La3BiFe4O12 [R3] | r2SCAN+U | ΔE_f -2.50 eV per atom